First-principles data

Within TASK on r²SCAN+rVV10 geometries, a short-circuited W(110)/ZrO2(001)/W(110) capacitor with a polar Pca2_1 film (8 cation planes thick, bcc W strained to fit the film, abrupt single-domain model, polarization counted from cubic fluorite, with 1/2 H added for each outermost cation at its top interface, polarized away from the top interface) (remark: not checked against measurements) is found to have a shift of the top interface's electron barrier from the stoichiometric interface's of -0.03 eV.
a short-circuited Mo(110)/ZrO2(001)/Mo(110) capacitor with a polar Pca2_1 film (8 cation planes thick, bcc Mo strained to fit the film, abrupt single-domain model, polarization counted from cubic fluorite, with 1/2 F added for each outermost cation at its top interface, polarized toward the top interface) was studied in TASK on r²SCAN+rVV10 geometries (remark: not checked against measurements), where its shift of the top interface's electron barrier from the stoichiometric interface's equals 0.14 eV.
Within r²SCAN+rVV10, a short-circuited Mo(110)/Hf0.5Zr0.5O2(001)/Mo(110) capacitor with a polar Pca2_1 film (8 cation planes thick, ordered alloy, bcc Mo strained to fit the film, abrupt single-domain model, polarization counted from cubic fluorite, with Zr in place of all the outermost cations at its top interface, polarized away from the top interface) (remark: not checked against measurements) is found to have a shift of the top interface's electron barrier from the stoichiometric interface's of 0.24 eV.
Within LDA on r²SCAN+rVV10 geometries, a wurtzite Al0.67Sc0.33N(0001) capacitor with short-circuited Pt(111) electrodes (8 cation planes thick, ordered alloy with zigzag chains of the rarer cation, fcc Pt strained to fit the film, abrupt single-domain model, with 1 N removed and 1 O added for each outermost cation at its top interface, polarized away from the top interface) (remark: not checked against measurements) is found to have a shift of the top interface's electron barrier from the stoichiometric interface's of -0.04 eV.
a wurtzite-structured Al0.67Sc0.33N(0001) thin film with ruthenium (0001) top and bottom electrodes shorted together (8 cation planes thick, ordered alloy with zigzag chains of the rarer cation, hcp Ru strained to fit the film, abrupt single-domain model, with 1 N added for each outermost cation at its top interface, polarized away from the top interface) was studied in PBEsol on r²SCAN+rVV10 geometries (remark: not checked against measurements), where its shift of the top interface's electron barrier from the stoichiometric interface's equals 0.91 eV.
Within PBEsol on r²SCAN+rVV10 geometries, a wurtzite AlN(0001) capacitor with short-circuited Pt(111) electrodes (8 cation planes thick, fcc Pt strained to fit the film, abrupt single-domain model, with 1/3 N removed for each outermost cation at its top interface, polarized toward the top interface) (remark: not checked against measurements; an electrode reconstructed; an electrode reconstructed in the reference capacitor) is found to have a shift of the top interface's electron barrier from the stoichiometric interface's of -1.86 eV.
a shorted parallel-plate capacitor made of (0001)-oriented WZ Al0.67Sc0.33N and (111)-oriented, titanium-terminated TiN electrodes (8 cation planes thick, ordered alloy with zigzag chains of the rarer cation, rock-salt TiN strained to fit the film, single domain, with Si in place of all the outermost cations at its top interface, polarized away from the top interface) was studied in LDA on r²SCAN+rVV10 geometries (remark: not checked against measurements; the electrode is strained by up to 5.6%; an interface reacted; carriers spilled into the film in r2SCAN+rVV10, so barriers and fields reflect a pinned band edge, not the interface), where its shift of the top interface's electron barrier from the stoichiometric interface's equals -1.00 eV.
a Pca2_1 Hf0.5Zr0.5O2(111) ferroelectric capacitor with Rh(111) electrodes under short-circuit boundary conditions (6 cation planes thick, ordered alloy, fcc Rh strained to fit the film, abrupt single-domain model, polarization counted from cubic fluorite, with 1 O removed for each outermost cation at its top interface, polarized toward the top interface) was studied in PBEsol on r²SCAN+rVV10 geometries (remark: not checked against measurements), where its shift of the top interface's electron barrier from the stoichiometric interface's equals -0.71 eV.
Within TASK on r²SCAN+rVV10 geometries, a short-circuited Ru(0001)/ZrO2(111)/Ru(0001) capacitor with a polar Pca2_1 film (6 cation planes thick, hcp Ru strained to fit the film, abrupt single-domain model, polarization counted from cubic fluorite, with 1 O added for each outermost cation at its top interface, polarized away from the top interface) (remark: not checked against measurements) is found to have a shift of the top interface's electron barrier from the stoichiometric interface's of 0.99 eV.
a shorted capacitor of polar (Pca21) HfO2 (001) between Ti-ended TiN(111) electrodes (8 cation planes thick, rock-salt TiN strained to fit the film, abrupt single-domain model, polarization counted from cubic fluorite, with 1/2 F added for each outermost cation at its top interface, polarized away from the top interface) was studied in r²SCAN+rVV10 (remark: not checked against measurements), where its shift of the top interface's electron barrier from the stoichiometric interface's equals 0.17 eV.
Within RPBE on r²SCAN+rVV10 geometries, a ferroelectric Pca2_1 Hf0.5Zr0.5O2(001) film sandwiched between Ta-terminated TaN(111) electrodes under short-circuit conditions (8 cation planes thick, ordered alloy, rock-salt TaN strained to fit the film, abrupt single-domain model, polarization counted from cubic fluorite, with 1/2 O removed and 1/2 F added for each outermost cation at its top interface, polarized away from the top interface) (remark: not checked against measurements; an electrode reconstructed in the reference capacitor) is found to have a shift of the top interface's electron barrier from the stoichiometric interface's of 0.16 eV.
an MFM capacitor at 0 V (ferroelectric: tetragonal P4mm BaTiO3 (001), both electrodes: Pt (001)) (17 cation planes thick, ending in BaO, fcc Pt strained to fit the film, abrupt single-domain model, with Pb in place of all the outermost cations at its top interface, polarized away from the top interface) was studied in r²SCAN+rVV10 (remark: not checked against measurements), where its shift of the top interface's electron barrier from the stoichiometric interface's equals 0.22 eV.
a wurtzite Al0.67Sc0.33N(0001) capacitor with short-circuited Mo(110) electrodes (8 cation planes thick, ordered alloy with zigzag chains of the rarer cation, bcc Mo strained to fit the film, single domain, with Ga in place of all the outermost cations at its top interface, polarized toward the top interface) was studied in PBEsol on r²SCAN+rVV10 geometries (remark: not checked against measurements), where its shift of the top interface's electron barrier from the stoichiometric interface's equals 0.54 eV.
a shorted capacitor of polar (Pca21) Hf0.5Zr0.5O2 (111) between Pt(111) electrodes (6 cation planes thick, ordered alloy, fcc Pt strained to fit the film, abrupt single-domain model, polarization counted from cubic fluorite, with Y in place of all the outermost cations and 1/2 O removed for each outermost cation at its top interface, polarized toward the top interface) was studied in r²SCAN+rVV10 (remark: not checked against measurements; an electrode reconstructed; an electrode reconstructed in the reference capacitor), where its shift of the top interface's electron barrier from the stoichiometric interface's equals 0.30 eV.
Within LDA on r²SCAN+rVV10 geometries, a shorted capacitor of polar (Pca21) Hf0.5Zr0.5O2 (001) between N-ended TiN(111) electrodes (8 cation planes thick, ordered alloy, rock-salt TiN strained to fit the film, abrupt single-domain model, polarization counted from cubic fluorite, with 1/2 O removed for each outermost cation at its top interface, polarized toward the top interface) (remark: not checked against measurements; an electrode reconstructed; an electrode reconstructed in the reference capacitor) is found to have a shift of the top interface's electron barrier from the stoichiometric interface's of -1.43 eV.
Within LDA on r²SCAN+rVV10 geometries, a short-circuited Ru(0001)/HfO2(111)/Ru(0001) capacitor with a polar Pca2_1 film (6 cation planes thick, hcp Ru strained to fit the film, abrupt single-domain model, polarization counted from cubic fluorite, with 1/2 H added for each outermost cation at its top interface, polarized toward the top interface) (remark: not checked against measurements) is found to have a shift of the top interface's electron barrier from the stoichiometric interface's of -0.10 eV.